{"compound": "spinel ZnSc2S4", "system": "substitutional F impurity at the S site (FS)", "method": "HSE06 hybrid DFT", "(+1/0) donor level above the valence band [eV]": 1.55, "(+1/0) donor level below the conduction band [eV]": 0.02}
{"compound": "triclinic SrMoN3", "space_group": "P1", "system": "vacant Mo site (VMo), site 1a: 0.48 0.51 0.98", "method": "r2SCAN with HSE06 band edges", "remark": "further charges may be stable", "(+1/0) donor level above the valence band [eV]": 1.41, "(+1/0) donor level below the conduction band [eV]": 0.01}
{"compound": "monoclinic HgZn2Te3", "space_group": "Cc", "system": "substitutional La impurity at the Hg site (LaHg)", "method": "r2SCAN+rVV10 with HSE06 band edges", "remark": "further charges may be stable", "(+1/-1) transition level above the valence band [eV]": 1.31, "(+1/-1) transition level below the conduction band [eV]": 0.12}
{"compound": "PtIn6Ge2O9", "space_group": "Fm-3m", "system": "F on O's site, site 4b at 0.5 0.5 0.5", "method": "HSE06 hybrid DFT", "(+1/0) donor level above the valence band [eV]": 2.53, "(+1/0) donor level below the conduction band [eV]": 0.01}